| Compound | Symmetry | Method | Density of states within about 0.4 eV of the Fermi level [states/eV per atom] | Shear modulus (Hill average) [GPa] | Young's modulus (Hill average) [GPa] | Highest zone-centre vibration of the computed cell [cm⁻¹] | Poisson's ratio (Hill average) | Longitudinal speed of sound in a polycrystal [km/s] |
|---|---|---|---|---|---|---|---|---|
| Nb2VAl3 | C2/m, no. 12 | HSE06 hybrid DFT | 0.425 | 65.52 | 172.3 | 332.3 | 0.315 | 6.592 |